Calculated properties

## La₂Mn₂CGa₂ (No. 12)
DFT (PBEsol) results
ρ: 6.956 g/cc
nearest-neighbor distance averaged over all atoms: 2.258 Å
cell length a: 11.10 Å
lattice parameter b: 4.097 Å
lattice parameter c: 7.345 Å
∠(a, c) of the conventional cell: 129.6 °